DFT results

formula, system, functional, remark, stored defect energy after relaxation [eV]
Sb2Te3, "Te PKA, tetradymite structure, site with 6 Sb neighbours, 140 atoms, T = 0 K, r2SCAN+rVV10 lattice, knock-on along [-0.35 1 -0.65 0.03] at 36° to the closest bond direction, path passing 0.9 Å from the Te atom 4.2 Å ahead, one run, E_PKA = 10.9 eV", PBEsol on r2SCAN geometries, not checked against measurements, 0.99